| compound | symmetry | theory | polycrystalline shear modulus in the Voigt-Reuss-Hill approximation [GPa] | Hill-averaged Young's modulus [GPa] | C11 [GPa] | C12 [GPa] | C13 [GPa] | C33 [GPa] |
|---|---|---|---|---|---|---|---|---|
| BaNbSb2 | I4/mmm | SevenNet-l3i5 (machine-learned potential) | 13.05 | 36.00 | 70.04 | 47.11 | 37.80 | 64.36 |